DFT results

Formula; Case; Method; Remark; Result
OH-terminated amorphous SiO2 (4.1 OH nm⁻²); "bis(tert-butylimido)bis(dimethylamido)molybdenum adsorbed on a full inhibitor layer of butylphosphonic acid (bound by BuPO3H2 + OH* → PC4H10O3* + H2O; 3.4 per nm²), 1.45 nm² cell"; transition-state theory on optB88-vdW//r2SCAN+rVV10; "not checked against measurements; one patch of a glass that a learned potential made; the slab has a lower form; with estimated vibrations"; "Arrhenius activation energy of molecular desorption (250 °C) 1.24 eV; log10 of the rate constant of molecular desorption in s⁻¹ (150 °C) 4.9; log10 of the rate constant of molecular desorption in s⁻¹ (250 °C) 7.7; log10 of the rate constant of molecular desorption in s⁻¹ (350 °C) 9.6"
clean tungsten (110) surface; tris(tert-butoxy)(hydroxy)silane adsorbed, 1.13 nm² cell; transition-state theory on optB88-vdW//r2SCAN+rVV10; "not checked against measurements; crowded by its periodic images; the adsorbed molecule has a nearly broken bond"; "Arrhenius activation energy of molecular desorption (250 °C) 1.65 eV; log10 of the rate constant of molecular desorption in s⁻¹ (150 °C) 1.3; log10 of the rate constant of molecular desorption in s⁻¹ (250 °C) 5.1; log10 of the rate constant of molecular desorption in s⁻¹ (350 °C) 7.6; log10 of the rate constant of molecular desorption in s⁻¹ (450 °C) 9.4"
OH-terminated amorphous HfO2 (6.7 OH nm⁻²); MoO2Br2 adsorbed, 1.19 nm² cell; transition-state theory on rev-vdW-DF2//r2SCAN+rVV10; "not checked against measurements; one patch of a glass that a learned potential made"; "Arrhenius activation energy of molecular desorption (250 °C) 1.44 eV; log10 of the rate constant of molecular desorption in s⁻¹ (150 °C) 1.2; log10 of the rate constant of molecular desorption in s⁻¹ (250 °C) 4.5; log10 of the rate constant of molecular desorption in s⁻¹ (350 °C) 6.7; log10 of the rate constant of molecular desorption in s⁻¹ (450 °C) 8.3"
OH- and NH-terminated β-Si3N4(0001) (6.0 OH/nm², 6.0 NH/nm²); MoF6 adsorbed, 1.50 nm² cell; transition-state theory on optB88-vdW//r2SCAN+rVV10; "not checked against measurements; includes a surface proton's move; the slab has a lower form"; "Arrhenius activation energy of molecular desorption (250 °C) 0.56 eV; log10 of the rate constant of molecular desorption in s⁻¹ (150 °C) 10.3; log10 of the rate constant of molecular desorption in s⁻¹ (250 °C) 11.6; log10 of the rate constant of molecular desorption in s⁻¹ (350 °C) 12.5; log10 of the rate constant of molecular desorption in s⁻¹ (450 °C) 13.1"
OH-terminated amorphous Al2O3 (7.2 OH nm⁻²); dicarbonyl(methylcyclopentadienyl)(nitrosyl)molybdenum adsorbed, 1.11 nm² cell; transition-state theory on rev-vdW-DF2//r2SCAN+rVV10; "not checked against measurements; one patch of a glass that a learned potential made; the slab has a lower form"; "Arrhenius activation energy of molecular desorption (250 °C) 0.83 eV; log10 of the rate constant of molecular desorption in s⁻¹ (150 °C) 8.6; log10 of the rate constant of molecular desorption in s⁻¹ (250 °C) 10.5; log10 of the rate constant of molecular desorption in s⁻¹ (350 °C) 11.8; log10 of the rate constant of molecular desorption in s⁻¹ (450 °C) 12.6"
clean ruthenium (0001) surface; "tricarbonyl(1,3-cyclohexadiene)ruthenium adsorbed on a full inhibitor layer of aniline (bound by aniline → C6H6N* + ½ H2; 1.9 per nm²), less one molecule per cell,, 1.57 nm² cell"; transition-state theory on rev-vdW-DF2//r2SCAN+rVV10; "not checked against measurements; with estimated vibrations"; "Arrhenius activation energy of molecular desorption (250 °C) 3.87 eV; log10 of the rate constant of molecular desorption in s⁻¹ (150 °C) -25.2; log10 of the rate constant of molecular desorption in s⁻¹ (250 °C) -16.3; log10 of the rate constant of molecular desorption in s⁻¹ (350 °C) -10.4"
bare Mo(110); WF6 adsorbed, 1.12 nm² cell; transition-state theory on rev-vdW-DF2//r2SCAN+rVV10; "this method missed its lab check on desorption; the adsorbed molecule has a nearly broken bond"; "Arrhenius activation energy of molecular desorption (250 °C) 2.15 eV; log10 of the rate constant of molecular desorption in s⁻¹ (150 °C) -9.1; log10 of the rate constant of molecular desorption in s⁻¹ (250 °C) -4.2; log10 of the rate constant of molecular desorption in s⁻¹ (350 °C) -0.9; log10 of the rate constant of molecular desorption in s⁻¹ (450 °C) 1.5"